DFT results

At the transition-state theory on r²SCAN+rVV10 (no better than guessing on published processes) level, the initial uptake of MoCl5 after the inhibitor aniline (100 Pa; a full layer wherever it stays) on bare Mo(110) versus α-cristobalite SiO2(101) with 4.9 single silanols per nm² (partial pressure of the precursor: 10 Pa) (remark: this method missed its lab check on sticking probabilities; first steps on ideal surfaces, not a film's selectivity; this approach missed its lab check on selectivity; uptake on hydroxylated cristobalite may be too high) shows a log10 of the uptake rate on Mo(110) over that on hydroxylated cristobalite (250 °C) of 0.0.